DFT results

1. wet-etch step in which aqueous OH⁻ breaks the Si-O bond of the SiO2 cluster model Si(OH)3-OSi(OH)3, 6 further explicit waters, etchant at 1 mol/L, associative path: ωB97M-V/SMD//B3LYP-D4 (remark: this method missed its lab check) ΔE_elec of the product complex vs. separated reactants -109.0 kJ mol⁻¹
2. InGaZnO4 with an amorphous structure, In atom (bonded to 6 O; 2.56 Å from the defect) at interstitial H (charge +1; as a hydroxyl; nearest metals Zn at 2.5 Å, In at 2.6 Å, Ga at 3.0 Å, In at 3.0 Å and In at 3.2 Å): DFT-r2SCAN (remark: not checked against measurements; a learned potential made the glass; includes a lasting rearrangement of the glass; without the cell's charged background, about 0.2 eV higher per unit of positive charge; with the core hole its sign may differ) In 1s binding energy shift in the initial-state approximation, relative to the In mean in the pristine film 0.02 eV, In 1s binding energy shift in the initial-state approximation, relative to the same atom without the defect 0.28 eV
3. AlN [P63mc], I2 stacking fault on (0001), under 3% tensile strain along the plane's normal, counting the work against that constant stress, repeated every 51 Å: TASK on r2SCAN geometries (remark: not checked against measurements) calculated bandgap narrowing 0.522 eV, ΔE_VBM (E_VBM minus that of the perfect crystal) 0.144 eV, ΔE_c relative to the perfect crystal (positive = higher in energy) -0.378 eV
4. clean (110) surface of molybdenum, reaction [C4H4N]* + MoCl5 → Cl* + [C4H4N]MoCl4* at a full inhibitor layer of pyrrole (bound by pyrrole → C4H4N* + ½ H2; 4.6 per nm²), 1.54 nm² cell: rev-vdW-DF2//r2SCAN+rVV10 (remark: not checked against measurements; an unconfirmed saddle) transition-state level, with the zero of energy at the separated reactants -0.38 eV
5. free-standing graphene sheet with a six-atom vacancy (one ring), O substituted at its 6 edge sites and one O2 molecule on top: r2SCAN+rVV10 (remark: r2SCAN+rVV10 missed its lab check on the few such cases measured) adsorption energy (in its physisorption well on the way out, negative if bound) -0.136 eV, adsorption energy (in its physisorption well on the way in, negative if bound) -0.126 eV, potential energy at the intrapore minimum (free-gas limit taken as zero) -0.136 eV, barrier to pass through the sheet from its deepest physisorption well 0.073 eV, overall permeation barrier measured from the well inside the opening 0.073 eV
6. Al(CH3)2ClF adsorbed on Al-terminated RuAl(100): rev-vdW-DF2 net Bader charge of the adsorbate -1.01 e, work function change upon adsorption at one adsorbate per 1.07 nm² 0.46 eV, harmonic ν_max of the adsorbate 3002 1/cm
7. Zn-Si co-doped wurtzite AlN with 8.33% Zn and 8.33% Si on the cation sites, (0001) film at -2% biaxial strain, one quasi-random Al40Zn4Si4N48 cell, single domain: r2SCAN+rVV10 (remark: not checked against measurements) piezoelectric tensor element e33 1.06 C m⁻², piezoelectric tensor element e31 -0.70 C m⁻², piezoelectric tensor element e15 -0.46 C m⁻², e31,f -0.97 C m⁻²
8. B1 magnesium monoxide, Se dopant on an O site (Se_O), neutral, 1e20 defects/cm³: HSE06 (partly with r2SCAN force constants) + T-matrix and Boltzmann transport (remark: the same calculation in r2SCAN missed its lab check) average inverse relaxation time for phonon-defect scattering at 2 THz (mass term only) 0.73 ns⁻¹, average inverse relaxation time for phonon-defect scattering at 3 THz (mass term only) 5.3 ns⁻¹, average inverse relaxation time for phonon-defect scattering at 4 THz (mass term only) 31 ns⁻¹, average inverse relaxation time for phonon-defect scattering at 6 THz (mass term only) 170 ns⁻¹, average inverse relaxation time for phonon-defect scattering at 8 THz (mass term only) 30 ns⁻¹, average inverse relaxation time for phonon-defect scattering at 12 THz (mass term only) 19 ns⁻¹